First-principles data

crystal, space group, measured, theory, result
rhombohedral K3Tl3As2 (potassium thallium arsenide), "R32, no. 155", -, r²SCAN+rVV10, density 4.92 g/cm³; energy above competing phases 111 meV/atom; cohesive energy 2.25 eV/atom
trigonal SnMgTeO6, "P312, no. 149", -, DFT-PBE, density 5.88 g/cm³; energy above competing phases 56 meV/atom; cohesive energy 4.39 eV/atom
orthorhombic TcSb (technetium antimonide), "Pnma, no. 62", -, r²SCAN+rVV10, density 10.02 g/cm³; cohesive energy 4.67 eV/atom; states at Fermi level 0.748 per eV per atom
monoclinic La6B2C3Br3, "P2/m, no. 10", -, DFT-r2SCAN, density 5.72 g/cm³; energy above competing phases -13 meV/atom; cohesive energy 5.57 eV/atom; states at Fermi level 0.30 per eV per atom
monoclinic TiYO3F, "C2/m, no. 12", -, DFT-r2SCAN, density 4.16 g/cm³; energy above competing phases 38 meV/atom; cohesive energy 6.78 eV/atom
cubic BPO4 (boron phosphate), "P-43n, no. 218", BPO4 (I-4): density 2.81 g/cm³, r²SCAN+rVV10, density 2.28 g/cm³; cohesive energy 6.03 eV/atom
orthorhombic intermetallic NaHg, "Cmmm, no. 65", -, DFT-r2SCAN, density 7.39 g/cm³; energy above competing phases -17 meV/atom; cohesive energy 1.03 eV/atom; states at Fermi level 0.36 per eV per atom
tetragonal CuNi4O5 (copper nickel oxide), "I4/m, no. 87", -, DFT-r2SCAN, density 6.90 g/cm³; energy above competing phases 44 meV/atom; cohesive energy 4.71 eV/atom
cubic intermetallic Li2HgCd, "Fm-3m, no. 225", -, DFT-r2SCAN, density 7.68 g/cm³; energy above competing phases 9 meV/atom; cohesive energy 1.48 eV/atom; states at Fermi level 0.29 per eV per atom
LaTmO3, Pnma, -, DFT-r2SCAN, density 8.04 g/cm³; energy above competing phases -5 meV/atom
orthorhombic CePtN (cerium platinum nitride), "Cmcm, no. 63", -, DFT-r2SCAN, density 10.99 g/cm³; cohesive energy 5.87 eV/atom; states at Fermi level 0.211 per eV per atom
orthorhombic BiBrF2, "Pmmn, no. 59", -, r²SCAN+rVV10, density 6.61 g/cm³; cohesive energy 3.44 eV/atom
rhombohedral AlSbF6, "R-3, no. 148", -, DFT-r2SCAN, density 4.03 g/cm³; cohesive energy 4.49 eV/atom
triclinic BiHg2BeF7 (bismuth mercury beryllium fluoride), "P1, no. 1", -, DFT-r2SCAN, density 7.39 g/cm³; energy above competing phases 28 meV/atom; cohesive energy 3.57 eV/atom
tetragonal BaCo2P2 (barium cobalt phosphide), "I4/mmm, no. 139", -, DFT-PBEsol, density 6.17 g/cm³; states at Fermi level 0.88 per eV per atom
tetragonal Mn3As2 (manganese arsenide), "P42/nmc, no. 137", -, r²SCAN+rVV10, density 5.14 g/cm³; cohesive energy 3.69 eV/atom